Calculations on tetragonal NiPdGe [P4/nmm] (under uniaxial strain of +1.5% in the [110] direction) with LDA (VWN) yield a density of states within about 0.2 eV of the Fermi level of 0.174 states/eV per atom. With MS1, we obtain for tetragonal barium antimonate (BaSb2O6) [P4/mmm] (biaxially strained by -2% in the (001) plane) a density of states within about 0.2 eV of the Fermi level of 0.197 states/eV per atom, an energy relative to the unstrained cell of 12.52 meV/atom and a mean in-plane stress, positive in tension of -7.016 GPa.